Computed values

Crystal & Case & Theory & Remark & Fraction of reflected electrons with conserved in-plane wavevector & Electron interband reflection coefficient \\
\hline
C-adsorbed RuAl(110) surface in the CsCl structure, 1 C atom per cell & surface cell area 101 Å² & DFT (r2SCAN) & not checked against measurements & 0.75 & 0.33 \\
Si-terminated fluorite-type NiSi$_2$(111) with one Ni adatom per surface cell & termination with the outermost layer 0.78 Å above the (Ni) layer beneath it, 151 Å² surface supercell & DFT (r2SCAN) & not checked against measurements & 0.94 & 0.24 \\
bcc W(110) roughened by 0.5 monolayer of its own atoms on random lattice sites & 2-sample average, 114 Å² lateral cell & DFT (r2SCAN) & not checked against measurements & 0.31 & 0.40 \\
Si-terminated fluorite CoSi2(111) with one surface Co vacancy per cell & termination with the outermost layer 0.77 Å above the (Co) layer beneath it, 147 Å² surface supercell & DFT (r2SCAN) & not checked against measurements & 0.60 & 0.45 \\